First-principles data

[DFT-r2SCAN] hafnium carbide (Fm-3m, #225), interstitial Li (Li_{i}) diffusion: q_Bader(Li) at the transition state = 0.78 e, magnetic moment of Li at the transition state = 0 Bohr magnetons, transition-state relaxation volume = 10.7 Å³, closest Li-C contact in the saddle-point configuration = 1.79 Å, closest Li-Hf contact in the saddle-point configuration = 2.02 Å
[DFT-r2SCAN] AuAl2 (Fm-3m), Li migration by the vacancy mechanism, on Al's site, paired with a vacancy of Al: Bader charge of Li in the lowest-energy configuration = 0.86 e, magnetic moment of Li in the lowest-energy state = 0 Bohr magnetons, relaxation volume in the lowest-energy state = -2.2 Å³, shortest Li–Au interatomic distance in the most stable configuration = 2.64 Å, shortest Li–Al interatomic distance in the most stable configuration = 2.98 Å
[DFT-r2SCAN] gallium nitride, B_{Ga}-Li_{Ga} associate, charge -2, atom: Li with 4 N at 2.01 to 2.14 Å, part of the defect: QTAIM atomic charge of Li in the ground state = 0.84 e
[DFT-r2SCAN] dinickel silicide (Pnma, #62), point defect Li_{Ni}, most stable of the symmetry-inequivalent sites: QTAIM atomic charge q(Li) = 0.83 e, local magnetic moment on Li = 0 Bohr magnetons, V_rel = 1.5 Å³, d_min(Li-Ni) = 2.43 Å, d_min(Li-Si) = 2.44 Å
[DFT-r2SCAN] AlSc (Pm-3m, #221), vacancy-mediated migration of Li, replacing scandium, with a scandium-site vacancy as its partner: q_Bader(Li) at the transition state = 0.85 e, magnetic moment of Li at the transition state = 0 Bohr magnetons, transition-state relaxation volume = -6.5 Å³, closest Li-Al contact in the saddle-point configuration = 2.76 Å, closest Li-Sc contact in the saddle-point configuration = 3.16 Å